Simulation summary

Task: estimate the r²SCAN result for Tm3Bi13O24 (space group R3) (remark: 4f moments left out).
Answer: total magnetic moment per atom 0.00 μB/atom

Task: estimate the r²SCAN+rVV10 result for Y6Al3O (space group #36) (remark: the magnetic order is undecided).
Answer: total magnetic moment per atom 0.07 μB/atom

Q: What does GGA-PBEsol give for perovskite KZnF3 (space group Pm-3m)?
A: The total magnetic moment per atom is 0.00 μB/atom.

Q: What does r²SCAN give for Ti2TaV3C4 (space group R-3m)?
A: The total magnetic moment per atom is 0.00 μB/atom.

Task: estimate the r²SCAN result for Tl2Ir2O7 pyrochlore.
Answer: total magnetic moment per atom 0.18 μB/atom

Task: estimate the r²SCAN result for TlY3F10 (space group #225).
Answer: total magnetic moment per atom 0.00 μB/atom

Task: estimate the r²SCAN result for NiCu2Sn4 (space group #12).
Answer: total magnetic moment per atom 0.00 μB/atom

Q: What does r²SCAN+rVV10 give for CsNbO3 (space group #99)?
A: The total magnetic moment per atom is 0.00 μB/atom.

Q: What does r²SCAN+rVV10 give for Cu2CdSiS4 (space group I-4)?
A: The total magnetic moment per atom is 0.00 μB/atom.

Task: estimate the r²SCAN+rVV10 result for Na2Zn11S12 (space group #137).
Answer: total magnetic moment per atom 0.00 μB/atom

Q: What does r²SCAN give for NbFeAs (space group F-43m)?
A: The total magnetic moment per atom is 0.00 μB/atom.

Task: estimate the r²SCAN result for Zr3Ir2Au3Cd (space group #8).
Answer: total magnetic moment per atom 0.00 μB/atom

Q: What does r²SCAN+rVV10 give for CsAl5Sb4Te2 (space group #119)?
A: The total magnetic moment per atom is 0.00 μB/atom.

Task: estimate the r²SCAN+rVV10 result for NdAsSe (space group #11) (remark: 4f moments left out).
Answer: total magnetic moment per atom 0.00 μB/atom

Q: What does r²SCAN give for Co2Ni3Sb (space group P63/m)?
A: The total magnetic moment per atom is 0.86 μB/atom.

Q: What does r²SCAN give for KYPd6Se8 (space group #200)?
A: The total magnetic moment per atom is 0.00 μB/atom.

Q: What does r²SCAN give for LaBiMg6O9 (space group P21/m)?
A: The total magnetic moment per atom is 0.00 μB/atom.

Task: estimate the HSE result for SrCaAgIO6 (space group P21).
Answer: total magnetic moment per atom 0.00 μB/atom

Q: What does r²SCAN give for PdAuRe2N4 (space group #51)?
A: The total magnetic moment per atom is 0.00 μB/atom.

Q: What does revTPSS give for OsPd12Pt12Cu7 (space group #221)?
A: The total magnetic moment per atom is 0.00 μB/atom.

Q: What does HSEsol give for Sr8ZnIn14GeSe16S16 (space group #6)?
A: The total magnetic moment per atom is 0.00 μB/atom.

Task: estimate the r²SCAN+rVV10 result for KBaPdTaO6 (space group P63mc).
Answer: total magnetic moment per atom 0.00 μB/atom

Q: What does r²SCAN give for LiFeIr3Al (space group #156)?
A: The total magnetic moment per atom is 0.00 μB/atom.

Q: What does r²SCAN give for t-LaNbO4?
A: The total magnetic moment per atom is 0.00 μB/atom.

Task: estimate the r²SCAN result for Mg4Rh7Ge6 (space group #229).
Answer: total magnetic moment per atom 0.00 μB/atom

Q: What does r²SCAN give for Fe3Ni (space group #65)?
A: The total magnetic moment per atom is 2.21 μB/atom.

Task: estimate the r²SCAN result for Nb4WSiB2 (space group I4/mcm).
Answer: total magnetic moment per atom 0.00 μB/atom

Q: What does r²SCAN give for Sc2Hf4ZrNbN8 (space group #123)?
A: The total magnetic moment per atom is 0.00 μB/atom.

Q: What does r²SCAN give for Ti11Ta7Sn9C12 (space group #157)?
A: The total magnetic moment per atom is 0.00 μB/atom.

Task: estimate the GGA-PBEsol result for TiV5W3Ag (space group #129).
Answer: total magnetic moment per atom 0.00 μB/atom

Q: What does r²SCAN give for RbNaCaLu4O8 (space group #13)?
A: The total magnetic moment per atom is 0.00 μB/atom.

Task: estimate the r²SCAN result for Mg3Pd13Si2 (space group #123).
Answer: total magnetic moment per atom 0.00 μB/atom